First-principles data

1. Mo2NpK3O10 [P-1]: HSE06 hybrid DFT computed E_g 3.96 eV
2. MgFeF5 [C2/c]: HSE06 hybrid DFT computed E_g 5.04 eV
3. CsCuPo [C2/m]: HSE06 hybrid DFT computed E_g 0.82 eV
4. Pd5AlTe [P4/mmm]: r2SCAN meta-GGA computed E_g 0.00 eV
5. Pb3Zn3PoO14P2 [P321]: HSE06 hybrid DFT computed E_g 3.51 eV
6. PdTeCl2 [P-1]: HSE06 hybrid DFT computed E_g 1.74 eV
7. SmB7O16H8 [P-1]: HSE06 hybrid DFT (remark: 4f levels left out) computed E_g 7.82 eV
8. HgCd2Te3 [Cc]: GW (G0W0 from r2SCAN) computed E_g 1.05 eV
9. NiCr2Ti3P6O24 [P1]: HSE06 hybrid DFT computed E_g 1.88 eV
10. MnZn2Rb3F9 [P-3m1]: HSE06 hybrid DFT computed E_g 4.80 eV
11. UCuSr2O6 [C2/m]: HSE06 hybrid DFT computed E_g 3.25 eV
12. TiNF [P4/nmm]: HSE06 hybrid DFT computed E_g 1.52 eV
13. TiBaF6 [R-3]: HSE06 hybrid DFT computed E_g 7.21 eV
14. CdSr2I6 [P-31m]: HSE06 hybrid DFT computed E_g 3.41 eV
15. ZrMnSe3 [P21/m]: HSE06 hybrid DFT computed E_g 0.85 eV
16. WAs2 [C2/m]: HSE06 hybrid DFT computed E_g 0.00 eV
17. InF3 [Pnma]: HSE06 hybrid DFT computed E_g 5.52 eV; vs measured: InF3 (R-3c): band gap = 8.2 eV
18. KHIBr [Pm]: HSE06 hybrid DFT computed E_g 4.83 eV
19. FeNiCa2N2 [Pmmm]: HSE06 hybrid DFT computed E_g 0.05 eV
20. NpCrYO6 [P-31c]: HSE06 hybrid DFT computed E_g 2.94 eV
21. CoNa2GeO4 [Pmn21]: HSE06 hybrid DFT computed E_g 3.20 eV
22. PbAgK2F8 [P-1]: HSE06 hybrid DFT computed E_g 2.78 eV
23. BaAlUO5 [C2/c]: HSE06 hybrid DFT computed E_g 3.97 eV
24. UP2S7 [Fddd]: HSE06 hybrid DFT computed E_g 2.46 eV
25. SnCdGeO5 [C2/c]: HSE06 hybrid DFT computed E_g 3.48 eV
26. Ca2BN2H [Pnma]: HSE06 hybrid DFT computed E_g 4.23 eV
27. RuTiCl6 [P31m]: HSE06 hybrid DFT computed E_g 2.24 eV
28. PI3 [P-31m]: r2SCAN+rVV10 computed E_g 1.86 eV
29. GaSi3C3N [Pm]: HSE06 hybrid DFT computed E_g 3.60 eV
30. Na2HgIn2Br6 [C2/m]: r2SCAN+rVV10 computed E_g 2.27 eV
31. Na5ICl4 [I4/m]: r2SCAN+rVV10 computed E_g 5.20 eV
32. C18H10BF2N3 [P-1]: r2SCAN+rVV10 computed E_g 1.51 eV